Calculated properties

Q: What does HSE06+BSE give for BeHF (I212121)?
A: The binding energy of the first direct exciton is 1.688 eV, the excitation energy of the lowest-lying bright excitonic state is 6.155 eV and the 589 nm refractive index with excitonic contributions included is 1.582.

Task: estimate the DFT-PBEsol result for CaBiAsO6 (P312) (+0.5% biaxial strain in the (11-20) plane).
Answer: softest optical mode frequency at q = 0 (negative if unstable) 103.6 cm-1, mean high-frequency relative permittivity 4.369 and n_avg (long-wavelength limit, mean over directions) 2.090

Q: What does PET-MAD-S 1.6 (machine-learned potential) give for V2ZrN (P4/nmm)?
A: The softest optical mode frequency at q = 0 (negative if unstable) is 105.2 cm-1.

Q: What does r²SCAN+SOC give for CaMgIn (P4/nmm) (at 3 GPa)?
A: The DOS within ~0.2 eV of E_F is 0.372 states/eV per atom.

Task: estimate the r²SCAN+D3(BJ)-ATM result for Bi3RbCs2Te2SSe3 (P1) (remark: doubtful: it includes the strain energy of another functional's geometry).
Answer: formation enthalpy -0.85 eV/atom

Task: estimate the rVV10 result for CdSnGe2O6 (R3) (on the lattice of MgSnGe2O6).
Answer: softest optical mode frequency at q = 0 (negative if unstable) 78.05 cm-1

Q: What does PET-OMat-S (machine-learned potential) give for Cd3BeS4 (P-43m)?
A: The average κ_L at 300 K is 7.012 W/m·K and the isotopically pure lattice thermal conductivity κ_pure at 300 K, averaged over x, y and z is 7.252 W/m·K.

Task: estimate the PET-MAD-S 1.6 (machine-learned potential) result for Ga3AuSc2 (P3m1).
Answer: cell volume per atom 18.3 Å3/atom

Task: estimate the DFT-r2SCAN result for KSr4 (R-3m).
Answer: cell volume per atom 59.0 Å3/atom

Q: What does PET-MAD-S 1.6 (machine-learned potential) give for Mg2BaS3 (P-3m1)?
A: The cell volume per atom is 22.1 Å3/atom.

Task: estimate the TASK result for InCdAsS (R3m).
Answer: m_e* 0.10 m0

Task: estimate the DFT-r2SCAN result for ZnHgCd2Se2S2 (Pmm2).
Answer: maximum phonon frequency at Γ (simulation cell) 294.8 cm-1 and alloy formation enthalpy from the Pmm2 parent compounds Cd2HgZnSe4 and Cd2HgZnS4 8.351 meV/atom

Task: estimate the DFT-PBEsol result for Bi2Mg4O (I4/mmm).
Answer: formation enthalpy -0.91 eV/atom

Q: What does DFT-PBEsol give for Ni3FeZr8 (P422)?
A: The incompressibility is 128 GPa.

Task: estimate the PET-OMat-S (machine-learned potential) result for GaMn (Cmcm) (remark: without LO-TO splitting).
Answer: highest Γ-point phonon frequency 263 cm-1

Task: estimate the DFT-PBEsol result for SnSi3 (R3m) (+1.6% biaxial strain in the (0001) plane, other dimensions held).
Answer: calculated bandgap 0.18 eV